Computed values

## TaPt₁₂Al₃ in No. 123, neutral Bᵢ, relative to the pure elements, supercell of 32 atoms
r²SCAN+SOC results
remark: doubtful: it includes the strain energy of another functional's geometry
formation energy: 1.51 eV

## ordered Fr₂KI₀.₅Cl₂.₅ in No. 164
PET-MAD-S 1.6 (machine-learned potential) results
compression modulus: 14 GPa

## LaNi₄Si in No. 65, Hf_{La}, site fraction 1/6
LDA results
DOS near E_F (about ±0.4 eV): 0.628 states/eV per atom

## Au₇Cu₂ in No. 189, (101̄0)-oriented surface, d_slab = 20.0 Å
PBEsol results
surface energy: 1.26 J m⁻²